DFT results

According to DFT-r2SCAN, monoclinic MgTa$_4$Se$_8$ [C2/m] has a first-neighbor distance r(Ta–Se) of 2.53 Å and a first-neighbor distance r(Mg–Se) of 2.66 Å.
According to DFT-r2SCAN, orthorhombic Ru$_3$Ga$_2$Ge [Cmmm] has a first-neighbor distance r(Ru–Ge) of 2.55 Å and a first-neighbor distance r(Ru–Ga) of 2.60 Å.
According to r2SCAN+rVV10, monoclinic Cs$_2$SiSeS$_2$ [C2/m] has a first-neighbor distance r(Si–S) of 2.07 Å, a first-neighbor distance r(Si–Se) of 2.23 Å and a first-neighbor distance r(Cs–S) of 3.49 Å.
According to DFT-r2SCAN, hexagonal ZrCu$_2$Zn$_9$ [P6/mmm] has a first-neighbor distance r(Cu–Zn) of 2.42 Å and a distance between nearest zirconium atoms of 2.82 Å.
At the DFT-r2SCAN level, rhombohedral Y$_2$Zn$_{16}$In [R3m] shows a distance between nearest zinc atoms of 2.51 Å, a first-neighbor distance r(Zn–In) of 2.67 Å and a first-neighbor distance r(Y–Zn) of 3.00 Å.
At the DFT-r2SCAN level, monoclinic HgSnGeO$_5$ [C2/c] shows a first-neighbor distance r(Ge–O) of 1.75 Å, a first-neighbor distance r(Sn–O) of 2.03 Å and a first-neighbor distance r(Hg–O) of 2.15 Å.
According to r2SCAN+rVV10, CaSc2I6 [P-1] has a first-neighbor distance r(Sc–I) of 2.89 Å and a first-neighbor distance r(Ca–I) of 3.06 Å.
At the DFT-r2SCAN level, La4Ni2Ag3 [P2/m] shows a distance between nearest nickel atoms of 2.50 Å, a first-neighbor distance r(La–Ni) of 2.78 Å, a first-neighbor distance r(Ni–Ag) of 2.88 Å and a distance between nearest silver atoms of 3.03 Å.
According to DFT-r2SCAN, hexagonal CaPdO$_3$ [P6$_3$22] has a first-neighbor distance r(Pd–O) of 2.01 Å and a first-neighbor distance r(Ca–O) of 2.38 Å.
According to DFT-r2SCAN, monoclinic NaLa(SeO$_3$)$_2$ [P2$_1$/c] has a first-neighbor distance r(Se–O) of 1.69 Å, a first-neighbor distance r(Na–O) of 2.30 Å and a first-neighbor distance r(La–O) of 2.47 Å.
According to DFT-r2SCAN, Mg14AlSb [P-6m2] has a first-neighbor distance r(Mg–Al) of 3.11 Å, a distance between nearest magnesium atoms of 3.11 Å and a first-neighbor distance r(Mg–Sb) of 3.15 Å.
At the DFT-r2SCAN level, tetragonal Nb$_2$Ni$_2$Ir [P4/mbm] shows a distance between nearest nickel atoms of 2.36 Å, a first-neighbor distance r(Nb–Ni) of 2.44 Å and a first-neighbor distance r(Ni–Ir) of 2.65 Å.